Calculated properties

formula  space group  case  functional  κ_lat (a axis) [W/m·K]  b-direction phonon thermal conductivity k_ph [W/m·K]  LTC along the c-axis [W/m·K]
Tl2PbZrS4  C2/c  temperature: 300 K  r²SCAN+rVV10  0.83  1.0  0.99